formula	system	theory	remark	quadrupole coupling C_Q of ¹⁷O [MHz]
amorphous InGaZnO₄ (a-InGaZnO₄)	O atom (bonded to 3 In and 1 Zn; 2.76 Å from the defect) at an O vacancy (charge +2; the missing O was bonded to 1 In and 2 Zn; nearest metals In at 2.2 Å, Zn at 2.4 Å, Zn at 2.5 Å, Ga at 2.7 Å and Ga at 2.8 Å)	HSE06 on r²SCAN geometries	such values missed their lab check; a learned potential made the glass	3.51